DFT results

## Nb₄Cu₃ (space group #191)
DFT-r2SCAN results
shear modulus: 71.4 GPa
Young's modulus: 189 GPa
Poisson ratio: 0.33
density: 8.78 g/cm³
hydrostatic bulk modulus: 180 GPa
universal anisotropy index: 0.50

## ZrTiGa2 (space group P4/mmm)
DFT-r2SCAN results
shear modulus: 70.1 GPa
Young's modulus: 174 GPa
Poisson ratio: 0.24
density: 6.72 g/cm³
hydrostatic bulk modulus: 113 GPa
universal anisotropy index: 0.55

## Zr₄MnPd₃ (space group #123)
DFT-r2SCAN results
shear modulus: 30.7 GPa
Young's modulus: 85.0 GPa
Poisson ratio: 0.39
density: 8.27 g/cm³
hydrostatic bulk modulus: 124 GPa
universal anisotropy index: 0.58

## Ti₃Ag (space group #129)
DFT-r2SCAN results
shear modulus: 39.5 GPa
Young's modulus: 106 GPa
Poisson ratio: 0.34
density: 6.06 g/cm³
hydrostatic bulk modulus: 112 GPa
universal anisotropy index: 2.1

## KBrO₄ (space group #62)
DFT-r2SCAN results
shear modulus: 9.7 GPa
Young's modulus: 25.1 GPa
Poisson ratio: 0.29
density: 3.09 g/cm³
hydrostatic bulk modulus: 20.3 GPa
universal anisotropy index: 0.64

## RhPtAu₂ (space group #99)
DFT-r2SCAN results
shear modulus: 50.2 GPa
Young's modulus: 138 GPa
Poisson ratio: 0.38
density: 17.9 g/cm³
hydrostatic bulk modulus: 192 GPa
universal anisotropy index: 0.46

## Ca3WO6 (space group P21/c)
DFT-r2SCAN results
shear modulus: 69.5 GPa
Young's modulus: 177 GPa
Poisson ratio: 0.28
density: 5.18 g/cm³
hydrostatic bulk modulus: 131 GPa
universal anisotropy index: 0.22

## TiW3 (space group Fm-3m)
DFT-r2SCAN results
shear modulus: 89.4 GPa
Young's modulus: 241 GPa
Poisson ratio: 0.35
density: 15.8 g/cm³
hydrostatic bulk modulus: 262 GPa
universal anisotropy index: 0.05

## HfMnAl2 (space group Cmcm)
DFT-r2SCAN results
shear modulus: 76.3 GPa
Young's modulus: 188 GPa
Poisson ratio: 0.23
density: 7.22 g/cm³
hydrostatic bulk modulus: 117 GPa
universal anisotropy index: 0.70

## LaY2Pd2AgIn3 (space group Amm2)
DFT-r2SCAN results
shear modulus: 32.9 GPa
Young's modulus: 87.3 GPa
Poisson ratio: 0.33
density: 7.86 g/cm³
hydrostatic bulk modulus: 83.0 GPa
universal anisotropy index: 0.95

## La₄GaBiN (space group #63)
r²SCAN+rVV10 results
shear modulus: 24.8 GPa
Young's modulus: 65.2 GPa
Poisson ratio: 0.32
density: 6.85 g/cm³
hydrostatic bulk modulus: 59.3 GPa
universal anisotropy index: 0.84

## Sc₄Co₂CuGa (space group #166)
DFT-r2SCAN results
shear modulus: 56.3 GPa
Young's modulus: 141 GPa
Poisson ratio: 0.25
density: 5.31 g/cm³
hydrostatic bulk modulus: 93.7 GPa
universal anisotropy index: 0.42